ZnCdGeO₄ (Imma, #74) ((010) in-plane biaxial strain of +1%) was studied in MACE-MPA-0 (machine-learned potential), where its ΔE vs. the undeformed cell equals 1.743 meV/atom and its mean in-plane stress σ_∥ (positive = tensile) equals 2.297 GPa.
Within SevenNet-l3i5 (machine-learned potential), Zn₂CdMgO₄ (Pm, #6) (shear strain of +1.5% between the [100] and [010] directions) is found to have a ΔE vs. the undeformed cell of 0.294 meV/atom and a shear stress τ of 0.468 GPa.
Within optB88-vdW, WMoSe2Te2 (P-6m2) (-0.75% biaxial strain in the (0001) plane) is found to have a ΔE vs. the undeformed cell of 1.517 meV/atom and a mean in-plane stress σ_∥ (positive = tensile) of -1.331 GPa.
Sr2MgOsO6 (Fm-3m) (+6.75% shear strain between [110] and [001]) was studied in PET-OMat-S (machine-learned potential), where its ΔE vs. the undeformed cell equals 7.387 meV/atom and its shear stress τ equals 4.458 GPa.
Mo3WS5Se3 (P3m1) (-0.8% biaxial strain in the (0001) plane) was studied in MACE-MPA-0+D3(BJ) (machine-learned potential), where its ΔE vs. the undeformed cell equals 2.214 meV/atom and its mean in-plane stress σ_∥ (positive = tensile) equals -2.417 GPa.
MoW₂NbSe₈ (Pmm2, #25) (-3.6% [001] uniaxial strain) was studied in PBE+D3(BJ), where its ΔE vs. the undeformed cell equals 15.44 meV/atom and its uniaxial stress (tension positive) equals -6.918 GPa.
zinc-blende indium(III) arsenide ((001) in-plane biaxial strain of -1.6%) was studied in r²SCAN+D3(BJ), where its ΔE vs. the undeformed cell equals 3.701 meV/atom and its mean in-plane stress σ_∥ (positive = tensile) equals -1.342 GPa.
Within r2SCAN meta-GGA, Pb₂SiSe₄ (P2₁/c, #14) (+1% [001] uniaxial strain) is found to have a ΔE vs. the undeformed cell of 0.174 meV/atom and a uniaxial stress (tension positive) of 0.201 GPa.
Within PET-MAD-S 1.6 (machine-learned potential), TaHfBa₂O₆ (P4/mmm, #123) (uniaxial [001] strain of -3.6%, laterally clamped) is found to have a ΔE vs. the undeformed cell of 22.79 meV/atom and a uniaxial stress (tension positive) of -15.17 GPa.
Within PET-OMat-S (machine-learned potential), TlScSe₂ (R3̄m, #166) (-2.4% [0001] uniaxial strain) is found to have a ΔE vs. the undeformed cell of 3.110 meV/atom and a uniaxial stress (tension positive) of -1.538 GPa.
Sn₃GeSi₂N₈ (Pm, #6) (-0.75% [010] uniaxial strain) was studied in GGA-PBE, where its ΔE vs. the undeformed cell equals 0.766 meV/atom and its uniaxial stress (tension positive) equals -2.236 GPa.
Within MACE-MPA-0 (machine-learned potential), Ru₂SrBaO₆ (Amm2, #38) (ε_biax = +2.4% in the (001) plane, all other strains zero) is found to have a ΔE vs. the undeformed cell of 15.85 meV/atom and a mean in-plane stress σ_∥ (positive = tensile) of 7.650 GPa.
cubic perovskite MoBaO₃ (Pm3̄m, #221) (ε_biax = +3% in the (110) plane, all other strains zero) was studied in MACE-MPA-0 (machine-learned potential), where its ΔE vs. the undeformed cell equals 23.38 meV/atom and its mean in-plane stress σ_∥ (positive = tensile) equals 8.342 GPa.
CaMgH4 (P21/m) (-2.25% biaxial strain in the (010) plane, other dimensions held) was studied in GGA-PBE, where its ΔE vs. the undeformed cell equals 3.611 meV/atom and its mean in-plane stress σ_∥ (positive = tensile) equals -2.250 GPa.
B3 aluminium phosphide ((110) in-plane biaxial strain of +2.4%) was studied in GGA-PBE, where its ΔE vs. the undeformed cell equals 12.55 meV/atom and its mean in-plane stress σ_∥ (positive = tensile) equals 3.958 GPa.
Al₅Mo₃ (P4/mmm, #123) (shear strain of +1.5% between the [110] and [001] directions) was studied in MACE-MPA-0 (machine-learned potential), where its ΔE vs. the undeformed cell equals 0.754 meV/atom and its shear stress τ equals 1.064 GPa.